Pt₇Li₃ (space group No. 12)
functional: PET-OMat-S (machine-learned potential)
lowest zone-centre optic mode frequency (negative when imaginary): 56.23 1/cm

IrMo₄Al₅ (space group No. 123)
functional: PET-OMat-S (machine-learned potential)
lowest zone-centre optic mode frequency (negative when imaginary): 50.76 1/cm

AuAg₂Bi₄ (space group No. 12)
functional: PBEsol
lowest zone-centre optic mode frequency (negative when imaginary): 34.54 1/cm

Ag₂BiPO₆ (space group No. 12)
functional: PET-MAD-S 1.6 (machine-learned potential)
lowest zone-centre optic mode frequency (negative when imaginary): -32.45 1/cm

AlRuNi₂C (space group No. 123)
functional: PET-OMat-S (machine-learned potential)
lowest zone-centre optic mode frequency (negative when imaginary): 99.62 1/cm

C₂H₆N₁₀S₂ (space group No. 2), external pressure of 1.5 GPa
functional: HSE06+D3(BJ)
lowest zone-centre optic mode frequency (negative when imaginary): 99.78 1/cm

AgCd₂InSe₄ (space group No. 8)
functional: PET-MAD-S 1.6 (machine-learned potential)
lowest zone-centre optic mode frequency (negative when imaginary): 17.73 1/cm

SrZn₅Te₆ (space group No. 12)
functional: PET-MAD-S 1.6 (machine-learned potential)
lowest zone-centre optic mode frequency (negative when imaginary): -44.77 1/cm

Li6AsBi (space group P-6m2)
functional: r2SCAN
lowest zone-centre optic mode frequency (negative when imaginary): 61.45 1/cm

Ba₂IrHgN (space group No. 123)
functional: HISS
lowest zone-centre optic mode frequency (negative when imaginary): 26.73 1/cm

Co₂PtPd (space group No. 47)
functional: r2SCAN
lowest zone-centre optic mode frequency (negative when imaginary): -93.99 1/cm

MoPd3Si5 (space group P3m1)
functional: PET-OMat-S (machine-learned potential)
lowest zone-centre optic mode frequency (negative when imaginary): 41.26 1/cm

CaSnBr₄ (space group No. 12)
functional: r2SCAN+rVV10
lowest zone-centre optic mode frequency (negative when imaginary): 32.10 1/cm

BaYMn₄P₄ (space group No. 123)
functional: r2SCAN
remark: doubtful
lowest zone-centre optic mode frequency (negative when imaginary): 77.53 1/cm

Hf₂MnFeIr₂Al₂ (space group No. 115)
functional: PBEsol
lowest zone-centre optic mode frequency (negative when imaginary): 102.7 1/cm

Ti₂Br₅Cl (space group No. 38)
functional: rVV10
lowest zone-centre optic mode frequency (negative when imaginary): 50.22 1/cm

ZrTi₅C₄ (space group No. 156)
functional: GFN1-xTB (tight binding)
lowest zone-centre optic mode frequency (negative when imaginary): -66.14 1/cm

CoPb₈ (space group No. 189)
functional: PET-OMat-S (machine-learned potential)
lowest zone-centre optic mode frequency (negative when imaginary): 17.95 1/cm

Zn₃InGaSe₆ (space group No. 146)
functional: SevenNet-0 (machine-learned potential)
lowest zone-centre optic mode frequency (negative when imaginary): 50.14 1/cm

C₆H₁₂Cl₂HgN₄S₃ (space group No. 2)
functional: SevenNet-0+D3(BJ) (machine-learned potential)
lowest zone-centre optic mode frequency (negative when imaginary): 24.29 1/cm

SrPt₂AlGe (space group No. 129)
functional: PBEsol
lowest zone-centre optic mode frequency (negative when imaginary): 54.06 1/cm

Ta8Re (space group I4/mmm)
functional: PET-OMat-S (machine-learned potential)
lowest zone-centre optic mode frequency (negative when imaginary): 75.53 1/cm

CsNa₂AsSe₄ (space group No. 121)
functional: PBEsol
lowest zone-centre optic mode frequency (negative when imaginary): 25.20 1/cm

Hf₂CrMoN₂ (space group No. 38)
functional: PBEsol
lowest zone-centre optic mode frequency (negative when imaginary): 59.51 1/cm